Calculated properties

[PBEsol + defect scattering theory] rhodium silicide (RhSi) (Pnma) (remark: not checked against measurements; this defect holds the excess only above a site fraction of about 1e-10 at 400 °C; only the initial slope, as a whole at.% may add far less): dilute-limit residual resistivity increase per at.% of excess Rh, off-stoichiometry accommodated by Rh antisites on the Si sublattice = 274 μΩ cm